First-principles data

r²SCAN predicts that a (210) slab of FeB-type zirconium monogermanide (remark: on (210), next to Zr) has a kinetic barrier to dissociation of surface-bound H₂ with the r2SCAN meta-GGA of 0.67 eV, a r2SCAN activation energy for H₂ dissociation from the gas phase of 0.33 eV, an adsorption energy ΔE_ads of H₂ dissociated into neighboring fragments, calculated with r2SCAN of 0.20 eV and a r²SCAN transition state energy for dissociative chemisorption of H₂ of 0.33 eV. r²SCAN predicts that a (101̄0) slab of hexagonal chromium titanium aluminum carbide (TiCr₂AlC₂) [#194] (remark: on (10−10), next to Cr) has a kinetic barrier to dissociation of surface-bound H₂ with the r2SCAN meta-GGA of 0.32 eV, a r2SCAN activation energy for H₂ dissociation from the gas phase of 0.02 eV and a r²SCAN transition state energy for dissociative chemisorption of H₂ of 0.02 eV.